[r²SCAN+rVV10] a free-standing (111) film of 2 cation layers cut from monoclinic (P21/c) HfO2, with 4 H2O taken up on each face per 49 Å² cell (remark: not checked against measurements): effective coordination number in cation layer 1 (counted from the surface, mean of both faces) = 6.6
[r²SCAN+rVV10] a free-standing (100) film of 6 cation layers cut from polar orthorhombic (Pca21) Hf0.5Zr0.5O2, polar axis c, Hf and Zr in alternate planes, with 1 NH3 taken up on each face per 26 Å² cell (remark: not checked against measurements): effective coordination number in cation layer 1 (counted from the polarization's positive face) = 6.2, effective coordination number in cation layer 2 (counted from the polarization's positive face) = 6.6, effective coordination number in cation layer 3 (counted from the polarization's positive face) = 6.7, effective coordination number in cation layer 4 (counted from the polarization's positive face) = 6.7, effective coordination number in cation layer 5 (counted from the polarization's positive face) = 6.6, effective coordination number in cation layer 6 (counted from the polarization's positive face) = 6.1
[r²SCAN+rVV10] t-ZrO2 (112) slab in vacuum (P42/nmc, 8 cation layers), clean surfaces, biaxial strain ε = +3%, indices of the 3.6 × 3.6 × 5.2 Å bulk cell (remark: not checked against measurements; it may have no barrier to the lower form; only metastable): effective coordination number in cation layer 1 (counted from the surface, mean of both faces) = 4.8, effective coordination number in cation layer 2 (counted from the surface, mean of both faces) = 5.8, effective coordination number in cation layer 3 (counted from the surface, mean of both faces) = 6.6, effective coordination number in cation layer 4 (counted from the surface, mean of both faces) = 6.9
[r²SCAN+rVV10] free-standing β-Ga2O3 (001) slab (C2/m phase) with 6 cation layers, indexed using lattice constants 12.2 × 3.0 × 5.8 Å, uncoated, variable-cell relaxation in plane, as-cut area basis (remark: not checked against measurements): effective coordination number in cation layer 1 (counted from the surface, mean of both faces) = 4.1, effective coordination number in cation layer 2 (counted from the surface, mean of both faces) = 4.9, effective coordination number in cation layer 3 (counted from the surface, mean of both faces) = 4.9
[r²SCAN+rVV10] free-standing α-PbO2-type (Pbcn) TiO2(001) slab with 10 cation layers, indices based on a 4.5 × 5.5 × 4.9 Å unit cell, bare surfaces (remark: not checked against measurements): effective coordination number in cation layer 1 (counted from the surface, mean of both faces) = 4.3, effective coordination number in cation layer 2 (counted from the surface, mean of both faces) = 5.6, effective coordination number in cation layer 3 (counted from the surface, mean of both faces) = 5.5, effective coordination number in cation layer 4 (counted from the surface, mean of both faces) = 5.6, effective coordination number in cation layer 5 (counted from the surface, mean of both faces) = 5.6
[r²SCAN+rVV10] free-standing (101)-cut membrane of rutile-structured SnO2 (P42/mnm) comprising 10 cationic layers, clean slab (remark: not checked against measurements): effective coordination number in cation layer 1 (counted from the surface, mean of both faces) = 4.8, effective coordination number in cation layer 2 (counted from the surface, mean of both faces) = 6.0, effective coordination number in cation layer 3 (counted from the surface, mean of both faces) = 6.0, effective coordination number in cation layer 4 (counted from the surface, mean of both faces) = 6.0, effective coordination number in cation layer 5 (counted from the surface, mean of both faces) = 6.0
[r²SCAN+rVV10] unsupported w-ZnO(0001) film (P6_3mc, 2 cation layers), 2×2 cell, with 1 × (O²⁻ added on the positive face and O²⁻ taken off on the negative face) per 36 Å² cell, faces named by its polarization as cut (remark: not checked against measurements; the film left that phase as it relaxed, and what it became depends on the search; the phase may yet survive in DFT): effective coordination number in cation layer 1 (counted from the polarization's positive face) = 3.3, effective coordination number in cation layer 2 (counted from the polarization's positive face) = 3.3